Sr-Ca-Y compound SrCa₂Y (No. 123) by r2SCAN meta-GGA → saturation magnetization 0.045 T, DOS spin polarization at EF 22 %
magnesium ruthenium antimonide MgRuSb (No. 129), 121Sb Mössbauer spectrum by r2SCAN meta-GGA → chemical isomer shift of antimony with respect to InSb 1.88 mm/s, Sb quadrupole coupling constant 6.39 mm/s, Vzz(Sb) -14.6 ×10²¹ V/m², Sb-site field-gradient asymmetry parameter 0.00
strontium gold aluminum germanide Sr₂Au₄AlGe₃ (No. 115) by r2SCAN meta-GGA → Au 5d electron count per atom (filled states) 9.6, centroid of the occupied Au 5d PDOS (EF = 0) -5.21 eV, Al 3p electron count per atom (filled states) 2.4, centroid of the occupied Al 3p PDOS (EF = 0) -3.31 eV, Ge 4s electron count per atom (filled states) 1.6, centroid of the occupied Ge 4s PDOS (EF = 0) -8.64 eV
Co-Rh-Ir compound CoRh₅Ir₂ (No. 139) by r2SCAN meta-GGA → absolute local spin moment on Co including SOC 2.18 Bohr magnetons
rubidium neodymium plutonium telluride Rb₂NdPuTe₄ (No. 10) by r2SCAN+rVV10 → non-4f contribution to the total magnetic moment 0.00 μB per formula unit
Ba₂Ru₄Ge₃As (No. 38) by r2SCAN meta-GGA → calculated band gap Eg 0.00 eV
Cr-Mn-Ru compound CrMn₄Ru (No. 5) by r2SCAN meta-GGA → average Bader volume per Cr atom 12.7 Å3, average Bader volume per Mn atom 12.8 Å3, average Bader volume per Ru atom 19.8 Å3
AgInP₂Se₆ (No. 163) by r2SCAN+rVV10 → Pugh ratio (K/G) 1.80, longitudinal speed of sound 3.15 km s⁻¹, transverse wave speed cT 1.78 km s⁻¹, vm 1.98 km s⁻¹, T_Debye 203 K, κ_min 0.44 W/(m K)
Sc-Fe-Rh compound Sc₄FeRh (No. 15) by r2SCAN meta-GGA → Fermi-level density of states 0.80 per eV per atom
La-Sc-Cu compound La₂ScCu (No. 99) by r2SCAN meta-GGA → cell volume per atom 27.0 Å³ per atom
Sc-Fe-In compound Sc₄FeIn₃ (No. 123) by r2SCAN meta-GGA → Fermi-level density of states 0.55 per eV per atom
Co-Rh-Pt compound CoRh₆Pt₅ (No. 71) by r2SCAN meta-GGA → (ρλ)_max (worst transport axis) 7.42 ×10⁻¹⁶ Ω m², spin polarization of the current -15 %